First-principles data

Within r²SCAN+U, Ba4 Co6 F19 [C2] (evaluated at temperature T = 300 K) is found to have a lattice thermal conductivity within one 100 nm grain (a) of 1.6 W/(m K), a lattice thermal conductivity within one 100 nm grain (b) of 1.4 W/(m K) and a lattice thermal conductivity within one 100 nm grain (c) of 1.6 W/(m K).
F6 Ni1 Pd1 [R-3] (evaluated at temperature T = 300 K) was studied in r²SCAN+U, where its lattice thermal conductivity within one 100 nm grain (a) equals 7.6 W/(m K), its lattice thermal conductivity within one 100 nm grain (b) equals 7.6 W/(m K) and its lattice thermal conductivity within one 100 nm grain (c) equals 11 W/(m K).
Ca1 Fe1 O1 Se1 [Cmc21] (evaluated at temperature T = 300 K) was studied in DFT (r2SCAN), where its lattice thermal conductivity within one 100 nm grain (a) equals 3.3 W/(m K), its lattice thermal conductivity within one 100 nm grain (b) equals 2.6 W/(m K) and its lattice thermal conductivity within one 100 nm grain (c) equals 3.5 W/(m K).
Within DFT (r2SCAN), Zn2(SeO3)F2 [Pnma] (at 600 K) is found to have a lattice thermal conductivity within one 100 nm grain (a) of 1.5 W/(m K), a lattice thermal conductivity within one 100 nm grain (b) of 2.3 W/(m K) and a lattice thermal conductivity within one 100 nm grain (c) of 1.4 W/(m K).
Within r²SCAN+U, calcium chromite (CaCr2O4) [Pmmn] (evaluated at temperature T = 600 K) is found to have a lattice thermal conductivity within one 100 nm grain (a) of 7.9 W/(m K), a lattice thermal conductivity within one 100 nm grain (b) of 3.8 W/(m K) and a lattice thermal conductivity within one 100 nm grain (c) of 7.8 W/(m K).
Within DFT (r2SCAN), barium metaphosphate (BaP2O6) [P212121] (evaluated at temperature T = 600 K) is found to have a lattice thermal conductivity within one 100 nm grain (a) of 1.8 W/(m K), a lattice thermal conductivity within one 100 nm grain (b) of 0.72 W/(m K) and a lattice thermal conductivity within one 100 nm grain (c) of 0.74 W/(m K).
Within r²SCAN+rVV10, Ce1 Cs1 Te4 [P4/nbm] (evaluated at temperature T = 300 K) is found to have a lattice thermal conductivity within one 100 nm grain (a) of 0.87 W/(m K), a lattice thermal conductivity within one 100 nm grain (b) of 0.87 W/(m K) and a lattice thermal conductivity within one 100 nm grain (c) of 0.44 W/(m K).
Ba2 Ge1 [Pnma] (evaluated at temperature T = 600 K) was studied in DFT (r2SCAN), where its lattice thermal conductivity within one 100 nm grain (a) equals 0.42 W/(m K), its lattice thermal conductivity within one 100 nm grain (b) equals 0.42 W/(m K) and its lattice thermal conductivity within one 100 nm grain (c) equals 0.43 W/(m K).
AcSI [R-3m] (at 300 K) was studied in r²SCAN+rVV10, where its lattice thermal conductivity within one 100 nm grain (a) equals 2.8 W/(m K), its lattice thermal conductivity within one 100 nm grain (b) equals 2.8 W/(m K) and its lattice thermal conductivity within one 100 nm grain (c) equals 0.47 W/(m K).
Ag2 Al1 Ga1 O4 [P-3m1] (evaluated at temperature T = 300 K) was studied in DFT (r2SCAN), where its lattice thermal conductivity within one 100 nm grain (a) equals 20 W/(m K), its lattice thermal conductivity within one 100 nm grain (b) equals 20 W/(m K) and its lattice thermal conductivity within one 100 nm grain (c) equals 13 W/(m K).
Mn1 Nb2 S6 [C2/m] (evaluated at temperature T = 300 K) was studied in r²SCAN+rVV10, where its lattice thermal conductivity within one 100 nm grain (a) equals 1.2 W/(m K), its lattice thermal conductivity within one 100 nm grain (b) equals 17 W/(m K) and its lattice thermal conductivity within one 100 nm grain (c) equals 5.9 W/(m K).
P2 S6 Ti1 [Fdd2] (evaluated at temperature T = 300 K) was studied in DFT (r2SCAN), where its lattice thermal conductivity within one 100 nm grain (a) equals 1.0 W/(m K), its lattice thermal conductivity within one 100 nm grain (b) equals 2.2 W/(m K) and its lattice thermal conductivity within one 100 nm grain (c) equals 2.3 W/(m K).
Within r²SCAN+U, F7 K1 Ni2 Rb2 [I4/mmm] (evaluated at temperature T = 300 K) is found to have a lattice thermal conductivity within one 100 nm grain (a) of 2.6 W/(m K), a lattice thermal conductivity within one 100 nm grain (b) of 2.6 W/(m K) and a lattice thermal conductivity within one 100 nm grain (c) of 0.94 W/(m K).
Ba1 Ca2 Se4 Sr1 [P2/m] (evaluated at temperature T = 600 K) was studied in r²SCAN+rVV10, where its lattice thermal conductivity within one 100 nm grain (a) equals 1.9 W/(m K), its lattice thermal conductivity within one 100 nm grain (b) equals 2.1 W/(m K) and its lattice thermal conductivity within one 100 nm grain (c) equals 1.8 W/(m K).
Within DFT (r2SCAN), Al1 Cu1 S1 Se1 [Cc] (evaluated at temperature T = 300 K) is found to have a lattice thermal conductivity within one 100 nm grain (a) of 2.4 W/(m K), a lattice thermal conductivity within one 100 nm grain (b) of 2.2 W/(m K) and a lattice thermal conductivity within one 100 nm grain (c) of 2.5 W/(m K).
In1 La1 S3 [Pnma] (evaluated at temperature T = 600 K) was studied in DFT (r2SCAN), where its lattice thermal conductivity within one 100 nm grain (a) equals 0.81 W/(m K), its lattice thermal conductivity within one 100 nm grain (b) equals 1.1 W/(m K) and its lattice thermal conductivity within one 100 nm grain (c) equals 0.88 W/(m K).